Computed values

| formula | symmetry | case | measured | method | remark | result |
|---|---|---|---|---|---|---|
| rock-salt HfN | - | (001)-oriented surface, slab thickness = 4.5 Å | - | PW91 | - | near-Fermi-level density of states (DOS, window half-width ≈ 0.2 eV) 0.475 states/eV per atom |
| TaNb5S4O4 | Pm, #6 | - | - | DFT (PBE) | - | formation energy per atom -1.48 eV/atom |
| rutile-type MnF2 | - | selenium on the fluorine site, 1/16 substitution | - | LAK | - | maximum spin magnetic moment on a single atom 4.621 μ_B |
| TiSiO4 | P2/c, #13 | - | - | DFT (PBEsol) | - | Hill shear modulus 96.62 GPa; polycrystalline Young's modulus (Hill) 250.6 GPa; Voigt-Reuss-Hill Poisson ratio ν_VRH 0.297 |
| Bi2FeRuO6 | R3, #146 | - | - | PET-OMat-S (machine-learned potential) | - | Hill shear modulus 33.17 GPa; polycrystalline Young's modulus (Hill) 89.95 GPa; highest Γ-point phonon frequency of the simulation cell 606.4 cm^-1; Voigt-Reuss-Hill Poisson ratio ν_VRH 0.356; longitudinal wave speed c_L in a polycrystal 4.198 km/s; aggregate shear-wave velocity V_S 1.985 km/s |
| SiC | Cm | - | SiC (phase not stated): formation enthalpy -65.3 kJ/mol (298 K, marked uncertain) | MACE-MPA-0 (machine-learned potential) | - | formation energy per atom 0.39 eV/atom |
| Bi3SbSe6 | - | two-dimensional (2D) nanosheet | - | DFT-LDA | - | E_vac − E_VBM 5.80 eV |
| EuGe2-type CaSi2 | P-3m1, #164 | (11-20)-oriented surface, slab thickness = 9.7 Å | - | DFT (PBE) | - | surface energy σ 0.78 J/m2 |
| RuCoAl2 | P4/mmm, #123 | - | - | WC | - | theoretical bandgap energy 0.00 eV |
| PbSnI6 | R3, #146 | - | - | rev-vdW-DF2 | - | atomic volume 41.3 Å^3/atom |
| CdHgSeTe | P3m1, #156 | - | - | Stillinger-Weber (force field) | - | atomic volume 30.9 Å^3/atom |
| InAlAsP | P3m1, #156 | tin on the arsenic site, 1/9 substitution | - | HSE06 hybrid DFT | - | theoretical largest energy gap near the Fermi level 1.159 eV; theoretical energy of the lowest unoccupied state relative to the highest occupied state 0.105 eV; maximum spin magnetic moment on a single atom 0.192 μ_B |
| Hf2CS | R-3m, #166 | neutral sulfur vacancy, 28-atom cell, μ_i = μ_i(pure element) | - | DFT-LDA | doubtful: it includes the strain energy of another functional's geometry | formation enthalpy 4.11 eV |
| Mg6ZnCd3O10 | Pm, #6 | - | - | SevenNet-0 (machine-learned potential) | - | formation energy per atom -2.04 eV/atom |
| C15 RbBi2 | - | cadmium on the bismuth site, doped with 6.25% cadmium | - | r2SCAN meta-GGA | doubtful | near-Fermi-level density of states (DOS, window half-width ≈ 0.4 eV) 0.381 states/eV per atom |
| rutile-type ZrO2 | - | - | ZrO2 (phase not stated): band gap 5.8 eV (gate oxide) | r²SCAN+D3(BJ)-ATM | - | theoretical largest energy gap near the Fermi level 4.143 eV; theoretical energy of the lowest unoccupied state relative to the highest occupied state 4.143 eV |
| Ta2O5 | Cmmm, #65 | (010)-oriented surface, slab thickness = 19.7 Å | Ta2O5 (phase not stated): band gap 4.0 eV (n-type) | HSE06@PBE | - | theoretical bandgap energy 2.80 eV |
| thortveitite-type Sc2Si2O7 | - | - | - | r2SCAN meta-GGA | doubtful: it includes the strain energy of another functional's geometry | formation energy per atom -3.47 eV/atom |
| GeSi2 | P3m1 | - | - | DFT (PBE) | doubtful: it includes the strain energy of another functional's geometry | formation energy per atom 0.02 eV/atom |
| BN | P-6m2, #187 | carbon on the nitrogen site (site 1 of 2), doped with 3.12% carbon | - | r²SCAN+rVV10 | - | lattice constant a 2.507 Å; cell length c 6.499 Å; average distance from the dopant site to its 3 nearest neighbors 1.507 Å; ΔV/V (per-atom volumes) 0.394 % |
| PbZrBr6 | P312, #149 | two-dimensional (2D) nanosheet, thickness 1 layer | - | r²SCAN+D3(BJ) | - | formation energy per atom -1.55 eV/atom |
| CuO | P4_2/mmc, #131 | (101)-oriented surface, slab thickness = 5.0 Å | - | PBE+D3(BJ) | - | near-Fermi-level density of states (DOS, window half-width ≈ 0.2 eV) 0.589 states/eV per atom |
| SiGeO4 | P-421m | (100) surface, 8.7 Å film | - | HSE06@PBE | - | E_vac − E_VBM 9.77 eV |
| AgCuS | Cmcm, #63 | zinc on the copper site, 1/8 substitution | - | DFT-LDA | doubtful: it includes the strain energy of another functional's geometry | substitutional energy 0.54 eV |
| Bi3SbTe6 | R3m, #160 | germanium on the bismuth site (site 2 of 3), 1/12 substitution | - | rev-vdW-DF2 | doubtful: it includes the strain energy of another functional's geometry | substitutional energy 0.60 eV |
| PbCdSnTe3 | P3m1 | (11-20) surface, 6.6 Å film | - | AM05 | doubtful: it includes the strain energy of another functional's geometry | surface energy σ 0.40 J/m2 |
| ordered Sn0.25Si0.75O2 | Cmmm, #65 | boron on the silicon site (site 1 of 2), 1/6 substitution | - | DFT-LDA | doubtful: the moment doesn't fit the electron count, so bands are partly filled on this k-mesh | total spin moment per cell 0.678 μ_B; maximum spin magnetic moment on a single atom 0.172 μ_B |
| marcasite-type FeP2 | Pnnm, #58 | (010)-oriented surface, slab thickness = 16.9 Å | - | r²SCAN+rVV10 | doubtful | theoretical minimum direct band gap 0.505 eV |
| Ge2PBr | Pmn2_1, #31 | - | - | rev-vdW-DF2 | - | theoretical minimum direct band gap 1.173 eV |
| CuInPI | R3m, #160 | (11-20)-oriented surface, slab thickness = 18.6 Å | - | DFT-LDA | - | mean nearest-neighbor separation 2.354 Å; separation of the film's two opposite outermost atomic planes 17.21 Å; closest atom–atom distance 2.168 Å |
| RuIr3Si8 | Cmmm, #65 | - | - | LAK | - | near-Fermi-level density of states (DOS, window half-width ≈ 0.4 eV) 0.394 states/eV per atom |
| MgZnGe2O6 | Cm, #8 | - | - | SevenNet-0 (machine-learned potential) | - | formation energy per atom -1.88 eV/atom |